First-principles data

Compound; Method; Remark; Result
P-3m1 La2O3(0001) on F-43m AlAs(110), fit 3; r2SCAN+rVV10; -; "work of separation 1.55 J m⁻²; shortest distance across the interface 1.75 angstrom; interface dipole Δ -2.11 eV"
cubic TaC(100) grown on cubic YP(100); r2SCAN+rVV10; -; "work of separation 1.11 J m⁻²; shortest distance across the interface 2.62 angstrom; contact potential -0.429 eV"
R-3m NaRhO2(0001) on I-42d CuGaSe2(101); r2SCAN+rVV10; -; "work of separation 0.587 J m⁻²; shortest distance across the interface 2.87 angstrom; interface dipole Δ -2.59 eV"
hexagonal YSF(10-10)/tetragonal BaTiO3(100) heterojunction, fit 2; r2SCAN+rVV10 with HSE06 band edges; -; "valence-band offset (YSF minus BaTiO3) 0.598 eV; conduction-band offset (YSF minus BaTiO3) 0.847 eV"
orthorhombic GdAlO3(110) grown on InSe(0001) [P6_3/mmc]; r2SCAN+rVV10; -; "work of separation 0.340 J m⁻²; shortest distance across the interface 3.00 angstrom; interface dipole Δ 0.0668 eV"
Cr(110)/Y2SiO5(001); r2SCAN+rVV10; -; film–substrate separation 1.26 angstrom
cubic TiTc(100) grown on tetragonal Cr5B3(112); r2SCAN+rVV10; -; "work of separation 5.79 J m⁻²; shortest distance across the interface 2.13 angstrom; contact potential 0.254 eV"
TiAl(101)/ThO2(110); r2SCAN+rVV10 with HSE06 band edges; -; E_c − E_F at the interface 2.14 eV
cubic Ag(111) grown on cubic ScB12(111); r2SCAN+rVV10; -; shortest distance across the interface 2.24 angstrom
tetragonal TeO2(100) covered by orthorhombic W2C(010); r2SCAN+rVV10 with HSE06 band edges; this method failed a lab check: a barrier's change between two metals on one substrate; "E_c − E_F at the interface 1.97 eV; E_F − E_v at the interface 2.16 eV"
I4/mmm In(110) on I222 Ag2BaSnS4(010), fit 3; r2SCAN+rVV10; -; "shortest distance across the interface 2.69 angstrom; interface dipole Δ -0.420 eV"
cubic Mg2Si(110) grown on orthorhombic ZrGeTe4(010), fit 2; r2SCAN+rVV10; -; "work of separation 0.457 J m⁻²; shortest distance across the interface 2.54 angstrom; interface dipole Δ -0.749 eV"